Calculated properties

1. Zn impurity in a Σ13 [001](510) symmetric tilt boundary of BCC Mo, substituting for Mo, 3.95 solute atoms per nm²: PBEsol + Landauer transport (remark: the same calculation in r2SCAN missed its lab check on pure metals' clean boundaries; the solute changed the boundary's structure; may not be converged) change in specific resistance relative to the clean grain boundary 0.278 fΩ m², area-specific resistance 0.838 fΩ m², electron reflection coefficient R (mean) 51.6 %, Landauer–Büttiker conductance per unit area 0.6156 ×10¹⁵ S/m²
2. amorphous 1:1:2 indium-gallium-zinc oxide, In atom (bonded to 5 O; 3.85 Å from the defect) at an O vacancy (charge 0; the missing O was bonded to 1 In and 2 Zn; nearest metals Zn at 1.6 Å, Zn at 1.6 Å, In at 2.1 Å, Zn at 2.8 Å and In at 3.0 Å): HSE06 on r2SCAN geometries (remark: such values missed their lab check, which had only other elements; a learned potential made the glass; the sign means little, as η is near 1) ¹¹⁵In quadrupolar coupling constant C_Q -173 MHz
3. α-cristobalite SiO2(101) surface with 4.9 single silanol groups per nm², band of the O-H stretch of weakly hydrogen-bonded OH bonded to Si (the lower in wavenumber of 2 such; 3 modes per cell) at the reacting site before the step O-H* + Si(nPr)(OMe)3 → O-Si(nPr)(OMe)2* + MeOH, 1.6 nm² cell: rev-vdW-DF2 mean bond length ⟨r⟩ of the stretching bonds 0.981 Å
4. wet-etch step cleaving the Si-H bond of SiH2(GeH3)-H (SiGe cluster model) with F⁻ and NH4⁺ in water, 3 further explicit waters, etchant at 1 mol/L, its parts already together, associative path: ωB97M-V/SMD//B3LYP-D4 (remark: this method missed its lab check) ΔG‡(25 °C, largest rise from reactants or any earlier minimum) 95.0 kJ mol⁻¹, log10 of the per-bond transition state theory rate in s⁻¹ at 25 °C with 1 M preformed etchant complex -3.8
5. amorphous InGaZnO4 with 6.9 OH per nm², band of the antisymmetric C-H stretch of CH3 bonded to Ga (2 modes per cell) at the reacting site after the step O-GaMe2* + H2O → O-GaMe(OH)* + CH4 (earlier: GaMe3 binds at O-H and loses Me as CH4), 1.2 nm² cell: r2SCAN+rVV10 (remark: such values missed their lab check in r2SCAN+rVV10; one small patch, and a learned potential made the glass; the product may have lower forms) intensity-weighted harmonic frequency ΣI_iω_i/ΣI_i 3128 cm⁻¹, anharmonicity-corrected wavenumber (Morse model) 3001 cm⁻¹, harmonic frequency of the deuterated isotopologue (D replacing H) 2315 cm⁻¹
6. alpha-aluminum oxide, interstitial nickel atom, charge +3, spin 1/2, about Ci symmetry, nucleus: Al with 6 O at 1.82 to 2.06 Å, 3.72 Å from the atom with the most spin, mean of 2 alike: HSE06 hybrid DFT ²⁷Al quadrupolar coupling constant 3.26 MHz, EFG asymmetry (V_xx − V_yy)/V_zz 0.80, Voronoi spin population of the atom 0.003 electrons, p contribution to the site's PAW-sphere spin magnetisation 0.001 electrons, d-orbital spin population in the atom's PAW sphere 0.001 electrons
7. clean (111) surface of platinum, Cl atom (bonded to Mo, and to Pt of the surface; Cl-Mo 2.37 Å, Cl-surface Pt 2.53 Å) of intact adsorbed MoO2Cl2, coverage 0.94 per nm²: r2SCAN+rVV10 (remark: partly dissociated, with a bond stretched by over 18%) height h above the top non-H atom of the adsorbate-free slab 2.6 Å
8. wurtzite CdS (P63mc) with Ga on 6.25% of the Cd sites (1.2×10²¹ cm⁻³), periodic array of neutral dopants, at the undoped r2SCAN+rVV10 lattice, no spin-orbit coupling: r2SCAN meta-GGA (remark: not checked against measurements) shift of the lowest split CBM level upon doping -0.277 eV, spectral weight of the lowest level of the split conduction band edge 85 %, dopant-induced shift of the second-lowest CBM sublevel 0.809 eV, spectral weight of the second-lowest level of the split conduction band edge 13 %
9. amorphous In-Zn oxide (In:Zn = 5:1), In atom (bonded to 5 O; 3.40 Å from the defect) at an O vacancy (charge +2; the missing O was bonded to 3 In; nearest metals In at 2.5 Å, In at 2.6 Å, In at 2.6 Å, In at 3.4 Å and In at 3.4 Å): r2SCAN meta-GGA (remark: not checked against measurements; a learned potential made the glass; without the cell's charged background, about 0.2 eV higher per unit of positive charge; with the core hole its sign may differ) initial-state In 1s core-level binding energy shift relative to the In average in the defect-free film 0.42 eV, In 1s binding energy shift without final-state effects, relative to the same atom in the absence of the defect 0.22 eV
10. amorphous 5:1:3 indium-gallium-zinc oxide, O atom (neighbours Zn at 1.97 Å (which has 4 O), Zn at 1.99 Å (4 O), In at 2.07 Å (5 O), In at 2.20 Å (6 O)), defect-free, quenched sample 6, 1 eV broadening, energy scale calibrated to ZnO's measured peak: LAK with a full core hole on r2SCAN geometries (remark: not checked against measurements; a learned potential made the glass) O K-edge absorption cross section at the 1st of 2 peaks 1.10 Mb, oxygen K-edge photoabsorption cross section at peak 2 of 2 0.80 Mb
11. reaction Rh(CH2CHCHCH2)(Cp)* → Rh(Cp)* + CH2CHCHCH2* on Rh(111) precovered with 12.7 H per nm², 1.57 nm² cell: optB88-vdW//rev-vdW-DF2 (remark: the same calculation in rev-vdW-DF2 missed its lab check on clean surfaces' barriers; an adsorbate's ring lies on the surface, and has nearly left its metal; an adsorbed state may be short-lived; no saddle was found on the path) E_max(proposed path) − E(adsorbed reactant) 1.48 eV
12. Cl_O in amorphous In-Ga oxide (In:Ga = 1:1), at an O site originally bonded to Ga at 1.83 Å, In at 2.11 Å, In at 2.16 Å: HSE06 hybrid DFT (remark: a learned potential made the glass; not checked against measurements; one site in one model) Fermi level, counted upwards from the conduction band minimum, at which the ion takes two electrons and parts into a neutral O vacancy and a distant ion (charge +1) 0.81 eV
13. a-Si3N4 slab carrying 4.3 F and 4.3 NH per nm² of surface, etch step (*N)2(*NH)SiF + HF(g) → (*N)2SiF2···*NH2 (HF adding across the Si-N back bond (to *NH)), at the Si that starts bonded to F at 1.59, N at 1.69, N at 1.80 and N at 1.84 Å, 1.16 nm² cell: transition-state theory on HSE06-D3(BJ)//r2SCAN+rVV10 (remark: r2SCAN+rVV10 missed its lab check on barriers; its edge-sharing tetrahedra may be unusually reactive; one patch of a glass that a learned potential made; one site of one small amorphous model; the surface is metastable, as it has a lower form) decadic logarithm of the barrier-crossing frequency per vacant site in s⁻¹ from the gas at 1 Torr and 25 °C -19.9, decadic logarithm of the barrier-crossing frequency per vacant site in s⁻¹ from the gas at 1 Torr and 250 °C -10.3, decadic logarithm of the barrier-crossing frequency per vacant site in s⁻¹ from the gas at 1 Torr and 600 °C -5.2, log10 of the rate constant in s⁻¹ for reaction from the adsorbed state at 25 °C -17.4, log10 of the rate constant in s⁻¹ for reaction from the adsorbed state at 250 °C -4.8, log10 of the rate constant in s⁻¹ for reaction from the adsorbed state at 600 °C 1.8
14. CH2CCHNCH2 on the Al/Cu-terminated (101) facet of the θ phase of CuAl2: detailed balance with unit sticking on optB88-vdW//rev-vdW-DF2 (remark: the same calculation in rev-vdW-DF2 missed its lab check on binding energies) log10 of the thermal desorption rate constant k_des in s⁻¹ at 200 °C -9.1, log10 of the thermal desorption rate constant k_des in s⁻¹ at 300 °C -4.1, log10 of the thermal desorption rate constant k_des in s⁻¹ at 400 °C -0.6
15. scandium trialuminide [Pm-3m, #221], L12 structure, in compression along [111], other stresses relaxed: r2SCAN meta-GGA true stress in compression at 12% strain 30.8 GPa
16. O vacancy with added N near the amorphous SiO2/amorphous InGaZnO4 interface (model 2), 2.3 Å into the amorphous InGaZnO4 from interface 1: HSE06 hybrid DFT (remark: one site in one model; a metastable level; the glass itself may hold the carrier; a nearby site is lower; a lower state of another sort isn't counted; includes a wider rearrangement of the stack; an unsure charge correction; this method missed its lab check) (+4/+3) charge transition level above the a-InGaZnO4 VBM 2.33 eV
17. titanium monosilicide [Pnma, #62], vacancy-mediated ruthenium diffusion, on Ti's site, paired with a vacancy of Ti, axes b < c < a: optB86b-vdW on r2SCAN geometries (remark: the same calculation in r2SCAN missed its lab check) extrinsic diffusion activation energy (fixed vacancy concentration) 2.73 eV
18. zinc-blende cadmium telluride [F-43m, #216], defect pair of substitutional phosphorus on the tellurium site and substitutional arsenic on the tellurium site, charge +2: r2SCAN meta-GGA Bader partial charge q on one tellurium atom lying 4.4 Å from the defect center -0.58 e, Bader partial charge q on one cadmium atom lying 4.8 Å from the defect center 0.58 e, Bader partial charge q on one tellurium atom lying 5.0 Å from the defect center -0.60 e, Bader partial charge q on one tellurium atom lying 5.3 Å from the defect center -0.56 e, average Bader charge of 2 Te atoms 5.7 Å from the defect center -0.59 e, Bader partial charge q on one cadmium atom lying 5.7 Å from the defect center 0.56 e
19. breaking of the Si-N bond by OH⁻(aq) in SiN_x modeled as the cluster SiF3-NHSiH3, 4 further explicit waters, etchant at 1 mol/L, associative path: DLPNO-CCSD(T)/CBS//B3LYP-D4 plus ωB97M-V/SMD solvation (remark: this method missed its lab check; the vibrations don't confirm a saddle) free energy of TS1 (Si–O formation with H transfer) relative to the isolated reactants at 25 °C 27.1 kJ mol⁻¹
20. niobium replacing one host atom in the outermost plane of the aluminum (111) surface: rev-vdW-DF2 Nb height above the topmost atoms of the clean surface -0.21 Å, off-centre displacement of the niobium atom 0.21 Å, d_min(Nb–Al) 2.73 Å, QTAIM charge of Nb -0.37 e, largest atomic displacement in the host lattice 0.07 Å
21. amorphous 1:3:6 indium-gallium-zinc oxide, O atom (bonded to 1 Ga and 2 Zn; 2.80 Å from the defect) at an O vacancy holding two H (charge 0; as two H on metals; the missing O was bonded to 4 Zn; nearest metals Zn at 1.8 Å, Zn at 2.1 Å, Zn at 2.4 Å, Zn at 2.8 Å and Ga at 3.4 Å): HSE06 on r2SCAN geometries (remark: such values missed their lab check; a learned potential made the glass) oxygen-17 quadrupolar coupling C_Q 3.47 MHz
22. rutile tin dioxide, vacant oxygen site, net spin 0 μB at charge +2 and 1 μB at charge +1: HSE06 hybrid DFT total mass-weighted distortion ΔQ (+2/+1) 3.00 amu^½ Å, maximum displacement of any atom between the q = +2 and q = +1 geometries 0.14 Å
23. clean monoclinic HfO2(001) surface, Si atom (in C4H13N2Si; bonded to H and 2 N, and to O of the surface) of reacted SiH(NMe2)3 (split into C4H13N2Si (on Hf and O) and C2H6N (on Hf)), coverage 0.95 per nm²: HSE06 ΔSCF on r2SCAN+rVV10 geometries (remark: its lab check passed, but had no case like this; the surface is metastable, as it has a lower form; other products may be lower) E_B(Si 2p3/2) (adsorbate-free surface E_vac = 0, calibrated to one experimental line) 106.79 eV
24. diamond-cubic germanium [Fd-3m, #227], defect pair of antimony at a substitutional site and indium at a substitutional site, at the measured lattice, charge 0: r2SCAN meta-GGA (remark: such values missed their lab check; one k-point can split like atoms by about 0.3 eV) initial-state Ge 2p core-level binding-energy shift relative to the perfect crystal, averaged over 3 atoms 3.2 Å from the defect center -0.44 eV, initial-state Ge 2p core-level binding-energy shift relative to the perfect crystal, averaged over 3 atoms 3.3 Å from the defect center 0.19 eV, initial-state Ge 2p core-level binding-energy shift relative to the perfect crystal, averaged over 2 atoms 4.2 Å from the defect center 0.07 eV, initial-state Ge 2p core-level binding-energy shift relative to the perfect crystal, averaged over 3 atoms 5.0 Å from the defect center -0.09 eV, initial-state Ge 2p core-level binding-energy shift relative to the perfect crystal, averaged over 3 atoms 5.2 Å from the defect center 0.05 eV